First-principles data

Crystal & Symmetry & Method & Result \\
\hline
CsLi2F3 & Cmcm & r²SCAN & average electron effective mass 0.58 m_0 \\
Ni$_{2}$TaIn & P4/mmm & r²SCAN & mean atomic volume 15 Å³/atom \\
Ba$_{2}$Rh$_{2}$In & Immm & r²SCAN & Ba 5d contribution to N(E$_{F}$) in states per eV per Ba atom 0.42; Rh 4d contribution to N(E$_{F}$) in states per eV per Rh atom 0.51; In 5s contribution to N(E$_{F}$) in states per eV per In atom 0.068; In 5p contribution to N(E$_{F}$) in states per eV per In atom 0.51 \\
BaTaN$_{2}$ & Cmce & r²SCAN & splitting of the top two valence bands 0.26 eV \\
α-K$_{2}$ZnBr$_{4}$ & - & r²SCAN+rVV10 & m$_{h}$* along b 0.45 m_0; valence-band hole effective mass at an angle of 5° to a 7.1 m_0; hole effective mass m$_{h}$* at 5° from the (001) normal 32 m_0 \\
FrSbO(OH)$_{4}$ & P-1 & r²SCAN & Sb 5s orbital occupancy per atom 0.7; occupied Sb 5s band center relative to the valence band maximum -7.97 eV; Sb 5p orbital occupancy per atom 1.1; occupied Sb 5p band center relative to the valence band maximum -4.37 eV; O 2p orbital occupancy per atom 5.1; occupied O 2p band center relative to the valence band maximum -2.18 eV \\
Rb$_{8}$Au$_{3}$OBr$_{3}$ & R-3m & r²SCAN+rVV10 & Bader volume averaged over Rb sites 29.3 Å3; Bader volume averaged over Au sites 51.4 Å3; Bader volume averaged over O sites 22.4 Å3; Bader volume averaged over Br sites 47.6 Å3 \\
YPtZn3 & Cmcm & r²SCAN & calculated VBM–CBM gap 0.0 eV \\
Rb$_{3}$Y$_{2}$TiTe$_{6}$ & C2/m & r²SCAN+rVV10 & on-site magnetic moment m_Ti 0.96 μ_B \\
AgSO$_{3}$F & P2$_{1}$ & r²SCAN & density of states effective mass for electrons 0.54 m_0; N$_{c}$ at 300 K 9.9e+18 cm^-3; gap to the next-higher conduction band 1.69 eV; hole effective mass 5.0 m_0; hole density-of-states effective mass 7.7 m_0; valence-band effective DOS at 300 K 5.4e+20 cm^-3 \\
ScH$_{2}$I$_{3}$ & P6$_{3}$/mmc & r²SCAN+rVV10 & mean atomic volume 33 Å³/atom \\
C$_{7}$H$_{8}$MnN$_{4}$O$_{3}$ & P-1 & r²SCAN+rVV10 & ratio of bulk to shear moduli (K/G) 2.04; longitudinal sound velocity 5.01 km s⁻¹; transverse wave speed c$_{T}$ 2.73 km s⁻¹; average sound velocity 3.04 km s⁻¹; Debye temperature 431 K; minimum lattice thermal conductivity 1.3 W/m-K \\